HSE06 predicts that Zn₂CoFeHf₈ (space group I4/mmm) has a density of states within about 0.4 eV of the Fermi energy of 0.538 states/eV per atom, a spin polarization near the Fermi level of -10.40 % and a highest spin moment of any atom of 1.825 μ_B.
WC gives Sn₃Pd₈ (space group C2/m) (ε_[100] = +4.5%, uniaxial) (remark: doubtful: the average over energy may be far from the value at the Fermi level itself, and can even change the other way) a density of states within about 0.4 eV of the Fermi energy of 0.472 states/eV per atom.
PBEsol predicts that AgCo₇Nb₃Ti (space group R3m) has a density of states within about 0.4 eV of the Fermi energy of 1.365 states/eV per atom.
HSE06 gives CuAg₂SbSe₄ (space group Amm2) a density of states within about 0.4 eV of the Fermi energy of 0.357 states/eV per atom.
PBEsol predicts that BaMoWO6 (space group P312) has a density of states within about 0.4 eV of the Fermi energy of 0.386 states/eV per atom, a spin polarization near the Fermi level of 78.51 % and a highest spin moment of any atom of 1.402 μ_B.
BLYP predicts that Ga₂Ni₃Sc (space group P6₃/mmc) has a density of states within about 0.4 eV of the Fermi energy of 0.511 states/eV per atom.
vdW-DF3-opt2 gives NbTiPbBaO₆ (space group I4/mmm) (at p = 4.5 GPa) a density of states within about 0.4 eV of the Fermi energy of 0.233 states/eV per atom.
PBEsol predicts that AgNiBa₄O₈ (space group Cmmm) has a density of states within about 0.4 eV of the Fermi energy of 0.750 states/eV per atom, a spin polarization near the Fermi level of -19.31 % and a highest spin moment of any atom of 0.286 μ_B.
r2SCAN-L gives GaNi₂S₃ (space group Cm) (Imm2-type ordering) a density of states within about 0.4 eV of the Fermi energy of 0.858 states/eV per atom.
OFR2 gives CoPd3Ge2 (space group P3m1) (on the lattice of CoNi3Ge2) a density of states within about 0.4 eV of the Fermi energy of 0.462 states/eV per atom.
PBEsol+SOC predicts that Ga₂ZnCo₉ (space group P4/mmm) has a density of states within about 0.4 eV of the Fermi energy of 1.440 states/eV per atom, a highest spin moment of any atom of 1.546 μ_B and a maximum on-site orbital magnetic moment (absolute value) of 0.117 μ_B.
HSE06 gives Ru₄ZrHf₃ (space group Pmmm) a density of states within about 0.4 eV of the Fermi energy of 0.161 states/eV per atom.
r²SCAN predicts that MnRhPd6 (space group P4/mmm) (remark: doubtful) has a density of states within about 0.4 eV of the Fermi energy of 1.155 states/eV per atom, a Voigt–Reuss–Hill shear modulus of 59.85 GPa, an aggregate Young's modulus Y (VRH) of 161.5 GPa, a C11 of 288.9 GPa, a C12 of 97.06 GPa and a C13 of 154.7 GPa.
HSE06 predicts that Nb₃Hf₃N₄O₆ (space group Amm2) (remark: doubtful: the average over energy may be far from the value at the Fermi level itself, and can even change the other way) has a density of states within about 0.4 eV of the Fermi energy of 0.175 states/eV per atom.
optB88-vdW predicts that AuHgNi₁₀ (space group C2/m) has a density of states within about 0.4 eV of the Fermi energy of 1.505 states/eV per atom, a spin polarization near the Fermi level of -53.99 % and a highest spin moment of any atom of 0.522 μ_B.
MS2 gives Ga5AlN3As3 (space group P3m1) a density of states within about 0.4 eV of the Fermi energy of 0.102 states/eV per atom.
MS0 gives RuIr₃O₈ (space group R-3) a density of states within about 0.4 eV of the Fermi energy of 0.603 states/eV per atom.
PBEsol predicts that SnY₄PTe₂ (space group Imma) has a density of states within about 0.4 eV of the Fermi energy of 0.286 states/eV per atom, a Voigt–Reuss–Hill shear modulus of 40.82 GPa, an aggregate Young's modulus Y (VRH) of 102.3 GPa, a νH of 0.253, a polycrystalline longitudinal elastic wave velocity vl of 4.588 km s⁻¹ and a transverse acoustic velocity vT in polycrystalline form of 2.639 km s⁻¹.
PBEsol gives Hf3Zr2NbN6 (space group P3m1) a density of states within about 0.4 eV of the Fermi energy of 0.283 states/eV per atom, a Voigt–Reuss–Hill shear modulus of 169.8 GPa, an aggregate Young's modulus Y (VRH) of 424.4 GPa, a C11 of 536.8 GPa, a C12 of 153.0 GPa and a C13 of 149.4 GPa.
AM05 predicts that Zn₂Sn₄S₃Se₃ (space group C2/m) (at p = 3 GPa) has a density of states within about 0.4 eV of the Fermi energy of 0.128 states/eV per atom.
LDA gives Ga₃In₅As₈ (space group C2/m) (in the unit cell of In₅Ga₃Sb₈) a density of states within about 0.4 eV of the Fermi energy of 0.484 states/eV per atom.
PBEsol predicts that MgScTi4Co6 (space group I4/mmm) (at 10 GPa) has a density of states within about 0.4 eV of the Fermi energy of 0.860 states/eV per atom and a highest spin moment of any atom of 0.000 μ_B.
optB88-vdW predicts that GePb₅C₅Sn (space group Pmm2) has a density of states within about 0.4 eV of the Fermi energy of 0.159 states/eV per atom.
r²SCAN predicts that V₂Nb₂Ti₃N₇ (space group R3m) (under biaxial strain of +2.25% in the (0001) plane) has a density of states within about 0.4 eV of the Fermi energy of 0.582 states/eV per atom and an average in-plane stress (tensile positive) of 9.285 GPa.